DFT results

1. hexagonal ReMoS₄ [P6̄m2]: rev-vdW-DF2 cell volume per atom 17.6 Å3/atom
2. HfTi2VO8 [Cm]: PET-OMat-S+D3(BJ) (machine-learned potential) cell volume per atom 12.6 Å3/atom
3. orthorhombic PtAgCuAl [Pmmm], under uniaxial strain of -1.6% in the [010] direction: optB88-vdW cell volume per atom 14.8 Å3/atom
4. Rh2O3 [R-3c], +0.5% biaxial strain in the (10-10) plane: MACE-MPA-0+D3(BJ) (machine-learned potential) cell volume per atom 10.8 Å3/atom